compound & symmetry & case & functional & specific surface energy [J m⁻²] \\
\hline
NbMoIr2 & Pmm2 & (001) surface & r2SCAN meta-GGA & 2.33 \\
YPd$_{2}$Ge$_{2}$ & #139 & (001) facet & r2SCAN meta-GGA & 1.35 \\
Ti$_{4}$NbMoAl$_{2}$ & #139 & (100) facet & r2SCAN meta-GGA & 2.38 \\
YHf$_{4}$C$_{5}$ & #87 & (310) facet & r2SCAN meta-GGA & 1.64 \\
YPd & #221 & (111) facet & r2SCAN meta-GGA & 1.25 \\
LuOs2 & Fd-3m & (100) surface & r2SCAN meta-GGA & 2.54 \\
Rb$_{2}$AcSe$_{2}$ & #166 & (0001) facet & r2SCAN+rVV10 & 0.20 \\
B2 RuAl & - & (100) facet & r2SCAN meta-GGA & 2.80 \\
D022 TiAl3 & I4/mmm & (001) surface & r2SCAN meta-GGA & 1.95 \\
YIr$_{2}$B$_{2}$C & #139 & (114) facet & r2SCAN meta-GGA & 1.99 \\
Y$_{3}$Al & #221 & (111) facet & r2SCAN meta-GGA & 1.02 \\
YMoC$_{2}$ & #62 & (001) facet & r2SCAN meta-GGA & 1.77 \\